compound & case & functional & remark & d_min(Ir–Ir) [angstrom] & longest Ir-Ir bond distance [angstrom] & bond length between surface Ir and adsorbate P [angstrom] \\
\hline
bare (111)-oriented iridium surface & surface Ir atom (bonded to 9 Ir, and to P of the adsorbate; 0.1 Å above the adsorbate-free surface's top heavy atom) beside intact adsorbed PH3, surface concentration Γ = 0.98 nm⁻² & r²SCAN+rVV10 & at best metastable, as a reacted form is lower & 2.74 & 2.78 & 2.23 \\